Relaxed structures from a DFT study of the gas-phase ligand exchange WHCl4 + BH3 → WH2Cl3 + BH2Cl

They can include metastable forms and fragments. Learned potentials proposed many of the starting structures.

The reactants' complex (1 B, 4 Cl, 4 H and 1 W atoms, doublet), relaxed in ωB97X-D3(BJ):
10
pbc="F F F"
W -0.657 -0.212 -0.688
Cl -0.901 1.22 -2.386
Cl -2.186 0.938 0.575
Cl -1.832 -2.101 -0.478
Cl 1.021 -1.32 -1.79
H 0.191 -0.731 0.954
B 0.969 0.314 1.015
H 2.091 -0.075 0.885
H 0.626 0.956 1.961
H 0.679 1.011 -0.05

The reactants' complex (1 B, 4 Cl, 4 H and 1 W atoms, doublet), relaxed in ωB97X-V:
10
pbc="F F F"
W -0.662 -0.209 -0.655
Cl -1.004 1.293 -2.287
Cl -2.198 0.842 0.698
Cl -1.746 -2.163 -0.432
Cl 1.003 -1.226 -1.875
H 0.229 -0.747 0.885
B 0.989 0.314 0.978
H 2.119 -0.029 0.795
H 0.66 0.915 1.957
H 0.609 1.01 -0.064

An intermediate (1 B, 4 Cl, 4 H and 1 W atoms, doublet), relaxed in ωB97X-D3(BJ):
10
pbc="F F F"
W 0.678 0.411 -0.716
Cl 1.464 1.358 -2.589
Cl 0.57 2.332 0.516
Cl 1.11 -1.749 -1.318
Cl -1.668 0.149 -0.828
H 1.763 0.011 0.495
B -1.146 -0.556 0.899
H -1.33 -1.734 0.888
H -1.582 0.167 1.741
H 0.14 -0.389 0.909

An intermediate (1 B, 4 Cl, 4 H and 1 W atoms, doublet), relaxed in ωB97X-V:
10
pbc="F F F"
W 0.681 0.414 -0.721
Cl 1.473 1.361 -2.597
Cl 0.571 2.342 0.51
Cl 1.125 -1.752 -1.322
Cl -1.678 0.142 -0.824
H 1.772 0.02 0.489
B -1.155 -0.561 0.907
H -1.335 -1.741 0.901
H -1.591 0.163 1.751
H 0.137 -0.387 0.907
